Computed values

crystal	symmetry	method	remark	result
NiTiHf	Cmcm	DFT (r2SCAN)	metallic, and in good metals electrons carry most of the heat	ratio of bulk modulus to shear modulus 3.29; longitudinal sound velocity 4.53 km/s; transverse wave speed c_T 2.11 km/s; mean acoustic wave velocity 2.37 km/s; Debye temp. 280 K; theoretical minimum κ_L 0.76 W/(m K)
Al3GaRh2Sc2	Cm	DFT (r2SCAN)	-	unscreened free-electron (Drude) plasma energy 4.54 eV; smallest principal value of unscreened ħω_p 4.35 eV; ħω of the lowest plasmon 15.62 eV; localized surface plasmon resonance quality factor −ε_1/ε_2 at 633 nm 0.23; solar absorptance α_s (opaque) 40 %; visible light transmittance of a 10 nm film 31 %
VCoNaSe3	P21/m	DFT (r2SCAN)	-	unscreened plasma frequency 1.28 eV; RMS Fermi velocity 2.19 ×10⁵ m/s; ρλ 79.7 ×10⁻¹⁶ Ω m²; smallest principal plasma frequency 0.33 eV; plasma frequency along the direction where it is highest 1.82 eV; resistivity–mean free path product along the best axis 41.4 ×10⁻¹⁶ Ω m²
Al4IrRhSc2	Amm2	DFT (r2SCAN)	-	density of states at the Fermi level 0.58 per eV per atom